With DFT (PBE), we obtain for a sheet of PtAsBr (P3m1) (4 layers) (remark: doubtful: the smearing may have much effect on the result) an electron affinity of 5.24 eV.
With r2SCAN meta-GGA, we obtain for a (001) surface slab of MgO (magnesium monoxide) (roughly 8 angstroms thick) an electron affinity of 1.20 eV.
With DFT (PBEsol), we obtain for a (0001) slab of rhombohedral Sc2O3 (scandium sesquioxide) (R-3c, rhombohedral) (7.1 Å thick layer) an electron affinity of 3.60 eV.
Calculations on the (11-20) trigonal CdCrSTe surface (P3m1, trigonal) (3.8 Å thick layer) with DFT (PBEsol) yield an electron affinity of 4.29 eV.
With HSE06 hybrid DFT, we obtain for a freestanding sheet of Bi2Te2Se (remark: doubtful) an electron affinity of 4.85 eV.
Calculations on the (111) surface of K2S (Fm-3m) (12.5 Å film) with vdW-DF-cx yield an electron affinity of 0.30 eV.
Calculations on a (001) slab of cubic LuN (lutetium(III) nitride) (Fm-3m, cubic) (7.1 Å thick layer) with DFT (PBE) yield an electron affinity of 2.84 eV.
Calculations on the (11-20) surface of Sc2InAlN4 (R-3m) (7.9 Å film) with PBE0 yield an electron affinity of 2.39 eV.
With DFT (PBE), we obtain for the (11-20) surface of KBiS2 (R-3m) (6.2 Å film) an electron affinity of 3.36 eV.
With revTPSS, we obtain for a freestanding sheet of rhombohedral ordered In0.5Ga0.5Se (R3m, rhombohedral) (3-layer slab) (remark: doubtful) an electron affinity of 4.29 eV.
Calculations on the (001) scheelite-type yttrium orthoarsenate surface (I41/a, tetragonal) (5.6 Å thick layer) with HSE06@PBE yield an electron affinity of 2.90 eV.
When InN (P63mc) is measured, the electron affinity is 5.8 eV (approximate value). Calculations on the (11-20) hexagonal indium mononitride surface (5.4 Å thick layer) with HSEsol yield an electron affinity of 4.78 eV.
When AgBr (Fm-3m) is measured, the electron affinity is 3.5 eV (p-type). With PBE+D3(BJ), we obtain for the (001) surface of rock-salt AgBr (Fm-3m) (8.8 Å film) an electron affinity of 4.49 eV.
With DFT (PBEsol), we obtain for the (11-20) surface of AlBNAs (R3m) (4.9 Å film) an electron affinity of 4.57 eV.
Calculations on the (111) fluorite-type strontium dichloride surface (16.0 Å thick layer) with DFT (PBE) yield an electron affinity of 2.28 eV.
With DFT-LDA, we obtain for a freestanding sheet of ordered GeSe0.5S0.5 an electron affinity of 3.54 eV.